DFT results

Task: estimate the r2SCAN on r2SCAN+rVV10 geometries result for a surface Ti atom (bonded to 5 N, and to N of the adsorbate; 0.1 Å below the adsorbate-free surface's top heavy atom) beside intact adsorbed NH3 on clean (100)-oriented TiN surface (coverage 0.86 per nm²).
Answer: Bader charge of Ti (ground state) 1.87 e and Bader charge of Ti (with the core hole, counting its charge) 1.49 e

Task: estimate the r2SCAN on r2SCAN+rVV10 geometries result for a surface Ti atom (bonded to 8 Si, and to Cl of the adsorbate; 0.1 Å above the adsorbate-free surface's top heavy atom) beside reacted ClF3 (split into Cl (on Ti) and 3 × F (on Ti)) on pristine (001) facet of C54-type TiSi2 (coverage 0.64 per nm²) (remark: the thin slab distorts; the surface is metastable, as it has a lower form; other products may be lower).
Answer: Bader charge of Ti (ground state) 1.40 e and Bader charge of Ti (with the core hole, counting its charge) 1.00 e